corundum-type Ga2O3, C replacing Ga, atoms exchanged with reservoirs of the pure elements by HSE06 (remark: not checked against measurements) -> defect formation energy at mid-gap 3.38 eV, energetically most favorable charge state, Fermi level halfway between VBM and CBM 1 e, formation energy E_f of the defect with charge +1 for a Fermi level at the top of the valence band 1.06 eV
CNC(CH3)NCHO(a) → CHNC(CH3)NC(a) + O(a) on the Ir(111) facet by r2SCAN+rVV10//rev-vdW-DF2 (remark: not checked against measurements) -> reaction energy at infinite separation of the adsorbed species 0.20 eV
HF on hydroxylated monoclinic HfO2(001) with 7.6 bridging OH per nm², non-dissociative adsorption, θ = 0.95 nm⁻² by ωB97M-V//r2SCAN+rVV10 (remark: not checked against measurements; at best metastable, as a reacted form is lower in r2SCAN+rVV10) -> E_slab+ads − E_slab − E_ads,free -0.70 eV
beta-N4Si3, Zn replacing Si, most stable geometry for each charge state by r²SCAN (remark: not checked against measurements) -> V_rel (q = 0) 8.4 Å^3
breithauptite (NiSb) by PBEsol + Boltzmann transport (remark: the same calculation in r2SCAN missed its lab check) -> electron mean free path λ along a at 295 K, from the ρλ product and the phonon-limited resistivity 11.7 nm, EMFP at 295 K, ∥ c (ρλ product / phonon-limited resistivity) 9.82 nm, current-weighted electron MFP along a at 295 K 12.5 nm, λe along c (current-weighted, T = 295 K) 11.9 nm
Zr(NEtMe)4 adsorbed on Si0.5Ge0.5(100)-(2×1), with one Cl on each dimer atom, coverage 0.41 per nm², intact by rev-vdW-DF2//r2SCAN+rVV10 (remark: not checked against measurements; the gap nearly closes, so it's sensitive to the cell and method; one random arrangement of the alloy) -> E_slab+ads − E_slab − E_ads,free -0.63 eV
pseudomorphic Co on Au(110) by PBEsol (remark: the same calculation in r2SCAN+rVV10 missed its lab check on wetting; a layer relaxed to another structure in this method; includes a change of the substrate itself; a form with a torn or sheared substrate is lower) -> first-monolayer subsurface energy relative to the surface overlayer, per atom (negative if burial is favoured) -0.11 eV
amorphous 3:1:2 indium-gallium-zinc oxide, Ga atom (bonded to 4 O; 3.50 Å from the defect) at an O vacancy holding one H (charge +1; as H on metal; the missing O was bonded to 2 In and 1 Ga; nearest metals Ga at 1.8 Å, In at 2.2 Å, In at 2.4 Å, Ga at 3.4 Å and Zn at 3.5 Å) by LAK on r2SCAN geometries (remark: such values missed their lab check; a learned potential made the glass; the sign means little, as η is near 1) -> ⁷¹Ga NMR quadrupolar coupling parameter C_Q -11.4 MHz
aqueous conversion of [TiO(C7H3NO4)(H2O)3] (pentagonal bipyramidal, singlet, ligand bound by 2 carboxyl O and 1 ring N) to [Ti(C7H3NO4)(OH)2] (trigonal bipyramidal, singlet, ligand bound by 2 carboxyl O and 1 ring N), balanced by liquid water; ligand, in any protonation state: dipicolinate by r2SCAN-D4/SMD//B3LYP-D4 with no outer waters (remark: not checked against measurements) -> change in standard Gibbs free energy at 25 °C -0.3 kJ mol⁻¹
Al7N8Sc (space group Cm, #8), C in an interstitial position, ordered alloy, at the chemical-potential limit that minimizes the defect formation energy, μ_C = 0 eV referenced to the element by r2SCAN with HSE06 band edges (remark: a lower state may be missing; not checked against measurements) -> defect formation energy at mid-gap 5.23 eV
SiO2/4H-SiC(1-100) interface with one nearby Si atom replaced by C, 1.1 Å into the 4H-SiC from interface 1, at a site bonded to 3 C + 1 O by r²SCAN (remark: one site in one model; one charge is only metastable; includes a wider rearrangement of the stack; its rebonding leaves an atom further out short of a bond; the same calculation in HSE06 missed its lab check) -> Et − Ev (+2/+1), 4H-SiC -0.39 eV, Et − Ev (+2/0), 4H-SiC -0.39 eV
2H-WSe2 (space group P63/mmc), Be on W's site by r2SCAN+rVV10 with HSE06 band edges (remark: a lower state may be missing; a further charge may be stable) -> lowest stable charge state -2 e
W impurity at the hcp Ru (11-21)[1-100] symmetric tilt GB, Ru-site substitution, solute areal density 2.39 nm⁻² by LAK + Landauer transport (remark: the same calculation in r2SCAN missed its lab check on pure metals' clean boundaries; may not be converged) -> change in specific resistance relative to the clean grain boundary 0.064 fΩ m², resistance-area product 0.462 fΩ m², average reflection probability R 42.0 %, G/A (Landauer) 0.9104 ×10¹⁵ S/m²
monoclinic ZrO2 (space group P21/c), Pd on Zr's site by G₀W₀@r2SCAN + r2SCAN relaxation energies (remark: less sure for a partly filled d or f shell; the host's gap may be too narrow; not converged with the cell's size; not checked against measurements) -> (3-/2-) defect level above the top of the valence band 4.32 eV
the gas-phase dissociative ionization e⁻ + Cu(OiPr) → Cu + OiPr⁺ (rearranged) + 2 e⁻ by ωB97M-V//ωB97X-D3(BJ) (remark: not checked against measurements; unsure, as CCSD(T) disagrees) -> minimum energy thermochemically required for the reaction at 0 K 8.20 eV
bare Rh(111), reaction OMe* + H* → MeOH (ligand's removal by adsorbed hydrogen; following MeOH → OMe* + H*), 0.99 nm² cell by r2SCAN+rVV10 (remark: r2SCAN+rVV10's magnetism here may be an artefact) -> Bader partial charge of the reacting oxygen atom at the transition state -0.98 e, Bader partial charge of the reacting hydrogen atom at the transition state 0.15 e
low-density a-InGaZnO4 model with ρ = 5.24 g·cm⁻³, O atom (bonded to 1 In and 2 Zn at 1.85 to 2.04 Å), pristine, quenched model 4 by LAK on r2SCAN geometries (remark: such values missed their lab check; a learned potential made the glass) -> nuclear quadrupole coupling constant C_Q of ¹⁷O 4.00 MHz
elementary step SiFI* → SiF* + I* on the Si-terminated (011) surface of IrSi (axes b < a < c) by r2SCAN+rVV10//rev-vdW-DF2 (remark: the same calculation in rev-vdW-DF2 missed its lab check; the saddle has no imaginary mode on a rigid slab) -> activation energy from the adsorbed reactant 0.54 eV
Al3Ru2 (space group I4/mmm, #139), Ru vacancy by r2SCAN + transition-state theory with r2SCAN vibrations (remark: this method missed its lab check on diffusion in compounds; a lower path may exist; uses lower magnetic states in which it wasn't relaxed) -> log₁₀ of the defect's own diffusivity parallel to c (cm²/s, not multiplied by defect concentration) at 300 °C -57.1
single Na adatom on a free-standing pristine 1H-WSe2 monolayer by r2SCAN+rVV10 (remark: this method missed its lab check) -> binding energy at the most stable site, relative to the free atom (positive = bound) 0.80 eV, ETS − E_free atom for penetration through the sheet 5.30 eV, adsorption energy at the most stable site relative to bulk Na, negative if more stable than the bulk 0.33 eV, energy of the penetration transition state referenced to bulk Na 6.43 eV
H-terminated Si(111) (one H per surface Si atom), etch step (*Si)Ge(OH)3 + HCl(g) → *SiH + GeCl(OH)3(g) (HCl breaking the last Ge-Si back bond), cell area 1.15 nm² by r2SCAN+rVV10 (remark: not checked against measurements) -> reactant adsorption energy (negative if bound) -0.46 eV, relative energy of the separated products (separated reactants = 0) -0.11 eV, relative energy of the adsorbed product state (separated reactants = 0) -0.40 eV, desorption energy of the gas-phase product 0.29 eV
clean Co(0001), surface Co atom (bonded to 9 Co, and to Cl of the adsorbate; 0.1 Å above the adsorbate-free surface's top heavy atom; one of 4 alike) beside intact adsorbed HfCl4, adsorbate coverage of 1.19 per nm² by RPBE ΔSCF on r2SCAN+rVV10 geometries (remark: its lab check passed, but had no case like this; its calibration, in a metal, may not carry over; about the mean of a spin-split line) -> Co 2p3/2 core-level binding energy (CLBE, Fermi-level reference, aligned to one measured peak) 778.08 eV
TiCl2(a) + H(a) → TiCl(a) + HCl(a) on Al3Ti(110) (Al-terminated) by rev-vdW-DF2 (remark: this method puts whole depositions too far uphill) -> reaction energy at infinite separation of the adsorbed species 1.96 eV
RuTi (space group Pm-3m, #221), vacancy-mediated Co diffusion, occupying the Ru lattice site, associated with a missing Ru atom by PBEsol on r2SCAN geometries (remark: the same calculation in r2SCAN missed its lab check; an upper bound) -> diffusion activation energy at constant vacancy concentration 4.02 eV
clean Mo(110), gain peak (mostly the symmetric N-H stretch of NH2 bonded to two Mo) in the infrared difference spectrum (after less before, reacting groups only, field normal to the surface, 20 cm-1 line width) of the step NH3 → NH2* + H* (NH3 dissociates at a bond to H), 1.1 nm² surface cell by r2SCAN+rVV10 (remark: not checked against measurements; the product may have lower forms) -> infrared intensity per cell of a single line as high as the gain peak 5.2 km/mol
Sn at the Cu(111)/TiN(111) coincidence interface with N-terminated TiN, A = 0.66 nm² per solute, coincidence lattice of 4:3 surface meshes, azimuthal rotation 30°, TiN strained by -2.4% and -2.4% by r²SCAN (remark: not checked against measurements; an idealized interface, with no sites tried inside the TiN) -> surface segregation energy, substitutional solute in bulk Cu to the TiN fracture surface, negative if bound -2.49 eV
the gas-phase dissociative ionization e⁻ + CrOF → CrO⁺ + F + 2 e⁻ by ωB97M-V//ωB97X-D3(BJ) (remark: not checked against measurements) -> minimum energy thermochemically required for the reaction at 0 K 13.61 eV
Si2V (space group P6222, #180), free-standing (0001) nanofilm (thickness 0.63 nm), 3 ML, T = 300 K, I ∥ [11-20] by PBEsol on rescaled r2SCAN geometries (remark: not checked against measurements) -> Sharvin conductance per unit width 3.10 G₀/nm, area-normalized ballistic conductance 0.381 ×10¹⁵ S/m², bulk-normalized ballistic conductance per area 0.885, fraction of bulk conductivity at the same constant scattering time 1.16, majority-spin ballistic conductance fraction G_maj/(G_maj + G_min) 43 %
zinc blende GaP (space group F-43m, #216), vacancy–vacancy defect pair (V_{Ga}–V_{P}), charge -1, spin 1/2, about Cs symmetry, nucleus: Ga with 4 P at 2.36 to 2.39 Å, 6.78 Å from the atom with the most spin by PBEsol on HSE06 geometries (remark: this charge is never the stable one; the isotropic part lacks core polarization) -> isotropic hf interaction constant a of ⁶⁹Ga 18.8 MHz, b(⁶⁹Ga) (axial hf term, A∥ = a + 2b) 1.70 MHz
amorphous Al2O3 with 7.2 OH/nm², reaction [C4H10O3P]* + Mo(cht)(CO)3 → [C4H10O3P]Mo(cht)(CO)2* + CO (Mo(cht)(CO)3 = tricarbonyl(cycloheptatriene)molybdenum) at a full inhibitor layer of butylphosphonic acid (bound by BuPO3H2 + OH* → PC4H10O3* + H2O; 5.4 per nm²), less one molecule per cell,, surface cell area 1.11 nm² by rev-vdW-DF2//r2SCAN+rVV10 (remark: not checked against measurements; one patch of a glass that a learned potential made; the reference layer relaxed to a lower form; the slab has a lower form) -> reaction energy before product desorption, relative to the separated reactants 1.55 eV
reaction SiOH* → OH* + Si* on Mo/Si-terminated tetragonal MoSi2(110) by optB88-vdW//rev-vdW-DF2 (remark: not checked against measurements) -> reaction energy at infinite separation of the adsorbed species -0.04 eV
gas-phase ion-pair formation e⁻ + SnCl3(SMe) → SnCl3⁻ + SMe⁺ + e⁻ by PBE0-D3(BJ)//ωB97X-D3(BJ) (remark: not checked against measurements) -> minimum energy thermochemically required for the reaction at 0 K 7.79 eV